With r2SCAN, we obtain for a (110)-oriented surface of Nb₂CrRuN₂ [P4mm] (8.5 Å film) a mean distance to the nearest neighbour of 2.062 Å, a distance between the film's outermost nuclei of 6.816 Å and a shortest distance between two atoms of 1.923 Å.
With r2SCAN, we obtain for a (101)-oriented surface of ordered Hf₂Ge₀.₅Si₀.₅ [P4/mcc] (8.1 Å film) a mean distance to the nearest neighbour of 2.733 Å, a distance between the film's outermost nuclei of 6.620 Å and a shortest distance between two atoms of 2.576 Å.
With r2SCAN, we obtain for a (110)-oriented surface of Heusler VNi₂Al (4.1 Å film) a mean distance to the nearest neighbour of 2.338 Å, a distance between the film's outermost nuclei of 2.292 Å and a shortest distance between two atoms of 2.307 Å.
Calculations on a two-dimensional (2D) nanosheet of WMo₂ReSe₈ [Pm] (2 layers) with r2SCAN+D3(BJ) yield a mean distance to the nearest neighbour of 2.514 Å, a height between the outermost atoms of 9.777 Å and a mean spacing of the layers of 6.461 Å.